First-principles data

| formula | system | method | remark | result |
|---|---|---|---|---|
| Sc2O3 glass | one N2 molecule, at one cell's lowest site, centred 1.81 Å from the nearest atom of the undisturbed glass, closest contact N to Sc 2.25 Å, at rest | r2SCAN+rVV10 | a learned potential made the glass; bonds of the glass change; for the intact gas, which may also react with the glass | atoms-in-molecules (AIM) net molecular charge -0.21 e; intramolecular bond length 1.115 angstrom; maximum atomic displacement of the glass 0.74 angstrom; deformation energy of the glass 0.74 eV |
| TiSi2O6 glass | one HCl molecule, at one cell's bottleneck, in a ring of 3 Ti, 3 Si and 6 O atoms, centred 2.05 Å from the nearest atom of the undisturbed glass, closest contact H to O 2.16 Å, at the transition state | r2SCAN+rVV10 | a learned potential made the glass; for the intact gas, which may also react with the glass | atoms-in-molecules (AIM) net molecular charge 0.00 e; intramolecular bond length 1.285 angstrom; maximum atomic displacement of the glass 0.64 angstrom; deformation energy of the glass 0.86 eV |
| CaMgSi2O6 glass | one H2O molecule, at one cell's bottleneck, in a ring of 3 Mg, 2 Si and 5 O atoms, centred 1.52 Å from the nearest atom of the undisturbed glass, closest contact H to O 1.54 Å, at the transition state | r2SCAN+rVV10 | a learned potential made the glass; bonds of the glass change; for the intact gas, which may also react with the glass; one of the path's saddles is unconfirmed, so the barrier may be too low; a lower path may be missing | atoms-in-molecules (AIM) net molecular charge -0.07 e; r_max (longest bond in the molecule) 1.006 angstrom; maximum atomic displacement of the glass 0.98 angstrom; deformation energy of the glass 0.91 eV |
| In2O3 glass | one H2O molecule, at one cell's lowest site, centred 2.22 Å from the nearest atom of the undisturbed glass, closest contact H to O 1.37 Å, at rest | r2SCAN+rVV10 | a learned potential made the glass; for the intact gas, which may also react with the glass | atoms-in-molecules (AIM) net molecular charge -0.08 e; r_max (longest bond in the molecule) 1.075 angstrom; maximum atomic displacement of the glass 0.22 angstrom; deformation energy of the glass 0.46 eV |